Computed values

revPBE run on PdRuSi (palladium ruthenium silicide) (Amm2) finished: density of states within about 0.2 eV of the Fermi level = 0.559 states/eV per atom
r2SCAN run on TaNb2B2 (tantalum niobium boride) (P4/mbm), +1.5% isotropic strain within the (001) plane finished: density of states within about 0.2 eV of the Fermi level = 0.270 states/eV per atom, energy relative to the unstrained cell = 9.423 meV/atom, mean in-plane stress, positive in tension = 7.952 GPa